Computed values

ZnSnP2O7 (P-1) by r2SCAN meta-GGA -> mean on site force constant (Zn) 177 N/m, mean on site force constant (Sn) 139 N/m, mean on site force constant (P) 991 N/m, mean on site force constant (O) 349 N/m
CsMgI3 (P63/mmc) by r2SCAN+rVV10 -> mean on site force constant (Cs) 13 N/m, mean on site force constant (Mg) 59 N/m, mean on site force constant (I) 44 N/m